formula, symmetry, system, method, result
antimony sulfide (Sb₂S₃), R3̄m, -, HSE06, assured electron DOS mass m_de calculated with the HSE06 hybrid functional 0.34 m_e; HSE06 minimum same-k energy spacing from the lowest conduction band to the next near the conduction band minimum (up to 5 eV) 0.92 eV; HSE06 electron effective mass averaged in the layer plane 0.18 m_e
BaZrTe₃, P6₃/mmc, -, HSE06, calculated E_g 0.00 eV
Ti₃N₃F₂, I4/mmm, -, r2SCAN, ρ 4.37 g/cm^3; decomposition energy (negative if stable) 21 meV atom⁻¹; cohesive energy 6.15 eV per atom; total DOS at the Fermi energy 0.32 per eV per atom
Ag₂Sn₂Te₃, P2₁/c, (102̄) face, r²SCAN+rVV10, E_surf 0.36 J/m2